DFT results

Compound	Symmetry	System	Theory	Computed bandgap energy [eV]
Ba2CN2BrI	Cm, No. 8	at 6 GPa	hybrid DFT (HSE06)	4.9
In2SnSTe2	P3m1, No. 156	-	hybrid DFT (HSE06)	0.0
HfPt3Zr4N2	Fmmm, No. 69	-	HSE03	0.0
Zn2SnGeN4	I-4	+0.5% uniaxial strain along [001]	PBEsol0+SOC	2.6